DFT results

compound; space group; system; theory; remark; result
C; Fd-3m; As on C's site, net spin 0 μB at charge +1 and 1 μB at charge 0; DD-r²SCAN; such values missed their lab check; "ΔE_rel at q = +1, initial geometry q = 0 0.17 eV; Huang–Rhys factor for lattice relaxation after the charge-state change 0 → +1, evaluated in charge state +1 3.2; effective mode energy in charge state +1, one-dimensional +1/0 configuration coordinate 55 meV; ΔE_rel at q = 0, initial geometry q = +1 0.09 eV; Huang–Rhys factor for lattice relaxation after the charge-state change +1 → 0, evaluated in charge state 0 2.3; effective mode energy in charge state 0, one-dimensional +1/0 configuration coordinate 38 meV"
m-HfO2; -; F substitutional on O (F_O), on the O site with 3 Hf neighbours at a mean 2.08 Å, net spin 0 μB at charge +1 and 1 μB at charge 0; DD-r²SCAN; such values missed their lab check; "ΔE_rel at q = +1, initial geometry q = 0 1.13 eV; Huang–Rhys factor for lattice relaxation after the charge-state change 0 → +1, evaluated in charge state +1 28; effective mode energy in charge state +1, one-dimensional +1/0 configuration coordinate 34 meV; effective mode energy in charge state 0, one-dimensional +1/0 configuration coordinate 31 meV"
c-Si; -; Mg at an interstitial site (Mg_i), net spin 0 μB at charge +2 and 1 μB at charge +1; HSE; "depends on the cell's size; such values missed their lab check"; "ΔE_rel at q = +2, initial geometry q = +1 0.01 eV; Huang–Rhys factor for lattice relaxation after the charge-state change +1 → +2, evaluated in charge state +2 0.18; effective mode energy in charge state +2, one-dimensional +2/+1 configuration coordinate 32 meV; ΔE_rel at q = +1, initial geometry q = +2 0.01 eV; Huang–Rhys factor for lattice relaxation after the charge-state change +2 → +1, evaluated in charge state +1 0.17; effective mode energy in charge state +1, one-dimensional +2/+1 configuration coordinate 31 meV"
α-quartz SiO2; P3221; C substitutional on O (C_O), net spin 2 μB at charge 0 and 1 μB at charge -1; HISS; such values missed their lab check; "ΔE_rel at q = 0, initial geometry q = -1 1.35 eV; Huang–Rhys factor for lattice relaxation after the charge-state change -1 → 0, evaluated in charge state 0 26; effective mode energy in charge state 0, one-dimensional 0/-1 configuration coordinate 44 meV; ΔE_rel at q = -1, initial geometry q = 0 1.33 eV; Huang–Rhys factor for lattice relaxation after the charge-state change 0 → -1, evaluated in charge state -1 26; effective mode energy in charge state -1, one-dimensional 0/-1 configuration coordinate 43 meV"
beta-Ga2O3; -; Ga vacancy (V_Ga), on the Ga site with 4 O neighbours at a mean 1.84 Å, net spin 1 μB at charge -2 and 0 μB at charge -3, in a metastable form at charge -3; r²SCAN; "one charge is never the lowest (negative U); such values missed their lab check"; "ΔE_rel at q = -2, initial geometry q = -3 0.81 eV; Huang–Rhys factor for lattice relaxation after the charge-state change -3 → -2, evaluated in charge state -2 19; effective mode energy in charge state -2, one-dimensional -2/-3 configuration coordinate 34 meV; ΔE_rel at q = -3, initial geometry q = -2 1.16 eV; Huang–Rhys factor for lattice relaxation after the charge-state change -2 → -3, evaluated in charge state -3 26; effective mode energy in charge state -3, one-dimensional -2/-3 configuration coordinate 39 meV"
4H-SiC; P63mc; Cu substitutional on Si (Cu_Si), on the hexagonal site of Si, net spin 2 μB at charge -1 and 1 μB at charge -2; r²SCAN; such values missed their lab check; "ΔE_rel at q = -1, initial geometry q = -2 0.25 eV; Huang–Rhys factor for lattice relaxation after the charge-state change -2 → -1, evaluated in charge state -1 3.8; effective mode energy in charge state -1, one-dimensional -1/-2 configuration coordinate 51 meV; ΔE_rel at q = -2, initial geometry q = -1 0.25 eV; Huang–Rhys factor for lattice relaxation after the charge-state change -1 → -2, evaluated in charge state -2 3.8; effective mode energy in charge state -2, one-dimensional -1/-2 configuration coordinate 52 meV"
beta-Si3N4; -; Pd substitutional on Si (Pd_Si), net spin 2 μB at charge -2 and 1 μB at charge -3; HISS; such values missed their lab check; "ΔE_rel at q = -2, initial geometry q = -3 1.05 eV; Huang–Rhys factor for lattice relaxation after the charge-state change -3 → -2, evaluated in charge state -2 36; effective mode energy in charge state -2, one-dimensional -2/-3 configuration coordinate 24 meV; ΔE_rel at q = -3, initial geometry q = -2 0.73 eV; Huang–Rhys factor for lattice relaxation after the charge-state change -2 → -3, evaluated in charge state -3 27; effective mode energy in charge state -3, one-dimensional -2/-3 configuration coordinate 21 meV"
wurtzite GaN; P63mc; Ir substitutional on Ga (Ir_Ga), net spin 0 μB at charge +2 and 1 μB at charge +1; DD-r²SCAN; such values missed their lab check; "ΔE_rel at q = +2, initial geometry q = +1 0.64 eV; Huang–Rhys factor for lattice relaxation after the charge-state change +1 → +2, evaluated in charge state +2 14; effective mode energy in charge state +2, one-dimensional +2/+1 configuration coordinate 40 meV; ΔE_rel at q = +1, initial geometry q = +2 0.66 eV; Huang–Rhys factor for lattice relaxation after the charge-state change +2 → +1, evaluated in charge state +1 14; effective mode energy in charge state +1, one-dimensional +2/+1 configuration coordinate 41 meV"
zinc-blende SiGe; F-43m; Rh substitutional on Si (Rh_Si), an ordered alloy, net spin 1 μB at charge 0 and 0 μB at charge -1; DD-r²SCAN; "the same atoms are lower as another defect; such values missed their lab check"; "ΔE_rel at q = 0, initial geometry q = -1 0.19 eV; Huang–Rhys factor for lattice relaxation after the charge-state change -1 → 0, evaluated in charge state 0 13; effective mode energy in charge state 0, one-dimensional 0/-1 configuration coordinate 14 meV; ΔE_rel at q = -1, initial geometry q = 0 0.17 eV; Huang–Rhys factor for lattice relaxation after the charge-state change 0 → -1, evaluated in charge state -1 13; effective mode energy in charge state -1, one-dimensional 0/-1 configuration coordinate 13 meV"
sapphire (Al2O3); -; O vacancy (V_O), net spin 0 μB at charge 0 and 1 μB at charge -1; r²SCAN; "one charge is never the lowest (negative U); from an extrapolated curve; such values missed their lab check"; "ΔE_rel at q = -1, initial geometry q = 0 1.52 eV; Huang–Rhys factor for lattice relaxation after the charge-state change 0 → -1, evaluated in charge state -1 35"
InGaZnO4; P2/m; N on O's site, with its cations ordered, on the O site with 2 Ga + 2 Zn neighbours at a mean 1.99 Å, net spin 1 μB at charge +2 and 2 μB at charge +1, in a metastable form at charge +1; HISS; "one charge is never the lowest (negative U); from an extrapolated curve; such values missed their lab check"; "ΔE_rel at q = +1, initial geometry q = +2 0.94 eV; Huang–Rhys factor for lattice relaxation after the charge-state change +2 → +1, evaluated in charge state +1 36"
HfSiO4; I41/amd; P substitutional on Si (P_Si), net spin 0 μB at charge +1 and 1 μB at charge 0; r²SCAN; "one charge is never the lowest (negative U); from an extrapolated curve; such values missed their lab check"; "ΔE_rel at q = 0, initial geometry q = +1 2.67 eV; Huang–Rhys factor for lattice relaxation after the charge-state change +1 → 0, evaluated in charge state 0 59"